Calculated properties

An O-site vacancy (VO) in barium hydroxybromide [Pnma] (Δμ at the growth limit of lowest defect ΔHf) was studied in r²SCAN with HSE06 band edges (remark: further charges may be stable), where its formation energy with the Fermi level at midgap equals 1.47 eV.
Within r²SCAN+rVV10 with HSE06 band edges, a Sn atom occupying a Bi lattice site (SnBi) in BiIn3Te6 [P2_1/m] (Δμ at the growth limit of lowest defect ΔHf) (remark: further charges may be stable) is found to have a formation energy with the Fermi level at midgap of -0.13 eV.